With PBEsol, we obtain for Nb3V2N5 in No. 139 a volume of 10 Å³ per atom.